r2SCAN+rVV10 gives Ca2N [P-3m1] a formation energy from the elements of -0.93 eV/atom.
r2SCAN+rVV10 predicts that LaPtGe [I41md] has a formation energy from the elements of -1.19 eV/atom.
Boltzmann equation in PET-MAD, on a structure that the potential relaxed and DFT didn't gives KAgMgTe2 [P3m1] (temperature: 300) an average phonon thermal conductivity at 300 K from Boltzmann transport with an ML potential of 0.99 W/m-K, a κL along the highest-κL direction (BTE, MLIP, 300 K) of 1.24 W/m-K, a κL along the lowest-κ direction at 300 K (MLIP, BTE) of 0.48 W/m-K, a max-to-min anisotropy ratio of the phonon thermal conductivity at 300 K from BTE calculations with a machine-learned force field of 2.55, a mean phonon thermal conductivity κph at 300 K for isotopically pure material (Boltzmann transport, machine-learned force field) of 1.00 W/m-K and an average phonon broadening relative to mode frequency at 300 K from the BTE with a machine-learning force field of 5.9 %.
r2SCAN meta-GGA gives HgZnAsO4 [#2] a density ρ of 6.59 g/cc, an energy relative to the most stable decomposition products of 7 meV/atom and a cohesive energy (E_coh) of 3.56 eV/atom.
PBE with spin-orbit coupling, by independent particles and with the shift to HSE06's gap, at long wavelengths gives In3PS2 [#156] (gap: HSE06, wavelength: 589, thickness: 500) an independent-particle refractive index with SOC in the long-wavelength limit of 2.86 and an independent-particle birefringence in the long-wavelength limit including SOC of 0.361.
PBEsol, for the best-conducting or the mean polarisation gives Ca2Al5Si [#123] (wavelength: 532, thickness: 10) a lowest plasmon resonance energy (max-conductivity or avg. polarization) of 14.06 eV.
r2SCAN meta-GGA gives cryolite-type Na3LuF6 a total magnetic moment per atom of 0.00 μB/atom.
an independent-particle absorption spectrum (r2SCAN+rVV10, shifted to HSE06's gap) gives CsBaAs [#129] an independent-particle electronic dielectric constant of 6.38, an independent-particle birefringence Δn in the long-wavelength limit of 0.044, a static refractive index in the independent-particle approximation of 2.53, a polarization-dependent absorption edge shift of 0.30 eV and a calculated energy of the absorption threshold above the fundamental gap of 0.34 eV.